Calculated properties

Calculations on Rb2CaCdP2 (space group Ibam) with r2SCAN+rVV10 yield an effective mass of electrons of 0.24 m_0.

Calculations on HgZn2Se3 (space group Cc) with r2SCAN+rVV10 yield an effective mass of electrons of 0.09 m_0.

With DFT (r2SCAN), we obtain for Na3LiNp2O6 (space group P-1) an effective mass of electrons of 21.00 m_0.

With r2SCAN+rVV10, we obtain for MgCd5As2Cl6 (space group P-3m1) an effective mass of electrons of 0.27 m_0.

Calculations on Na3BaAs2 (space group Immm) with r2SCAN+rVV10 yield an effective mass of electrons of 0.60 m_0.

Calculations on Ho2LuN3 (space group P-3m1) with DFT (r2SCAN) yield an effective mass of electrons of 0.19 m_0.

Calculations on CsSc5S8 (space group C2/m) with DFT (r2SCAN) yield an effective mass of electrons of 1.30 m_0.

With DFT (r2SCAN), we obtain for SrMgCu2H6 (space group C2/c) an effective mass of electrons of 0.34 m_0.

With r2SCAN+U, we obtain for tungsten bronze-type K2CeTa5O15 an effective mass of electrons of 0.94 m_0.

Calculations on Hg2Sb3Br (space group C2/c) with r2SCAN+rVV10 yield an effective mass of electrons of 0.34 m_0.

Calculations on Li4FeCrO6 (space group P1) with r2SCAN+U yield an effective mass of electrons of 9.30 m_0.

With r2SCAN+rVV10, we obtain for C16H12Cl2O4 (space group P-1) an effective mass of electrons of 8.20 m_0.